formula & space group & functional & result \\
\hline
K on Ga in CHA-type silica with 0 Ge & - & r2SCAN-D4 & N$_2$ binding energy 26.6 kJ/mol; CO$_2$ binding energy 45.8 kJ/mol; restricting pore diameter 3.5 Å \\
KZrTe2 & R-3m & r2SCAN+rVV10 & density ρ 5.16 g/cm³; ΔE vs. competing phases 5 meV per atom; cohesive energy of the solid 4.14 eV per atom; electronic density of states at the Fermi level N(E$_F$) 0.55 per eV per atom \\